Computed values

With WC, we obtain for the titanium palladium platinum germanide Ti2PdPtGe2 in P-4m2 a theoretical band gap of 0.78 eV.
With PBEsol, we obtain for the barium platinum copper antimonide Ba2PtCuSb2 in P-6m2 (remark: doubtful) a resistivity from phonons at 300 K (in the basal plane) of 35.23 μΩ cm and an electron-phonon coupling constant λ of 0.524.
Calculations on the lithium magnesium thallium oxide LiMgTlO3 in Imm2 with r2SCAN yield a hole mass (harmonic mean over directions) of 1.849 m_e.
With PBEsol, we obtain for Cu2In3 in P-3m1 a formation energy of 0.05 eV/atom.